Calculated properties

formula; symmetry; case; functional; remark; average DOS within approximately ±0.4 eV of the Fermi level [states/eV per atom]
Pt7Nb6; R-3m; -; OFR2; -; 0.855
CuAgPdS4; Imma; at 3 GPa; HSE06; doubtful: the average over energy may be far from the value at the Fermi level itself, and can even change the other way; 0.190